Calculated properties

[r2SCAN meta-GGA] N_O defect in a-In-Zn-O (In/Zn = 5/1), at the oxygen site whose three bonds to indium measured 2.04, 2.07 and 2.11 Å before defect formation (remark: a learned potential made the glass; not checked against measurements, and a related check on crystals missed; one site in one model): transition level (+/-) above E_v = 1.00 eV